Zr(BO3)F (P2_1/m); HSE06; volume 13.5 Å³/atom
Li3GaAl2O6 (P4_32_12); r2SCAN; calculated band gap 4.90 eV
antimony oxybromide (SbOBr) (Pnma); r2SCAN+rVV10; formation energy -1.13 eV/atom
Pb2MgMoO6 (R3); r2SCAN; electronic permittivity 6.29; lowest optical vibration at Γ 58 cm⁻¹; highest vibration at Γ, with the longitudinal shift 789 cm⁻¹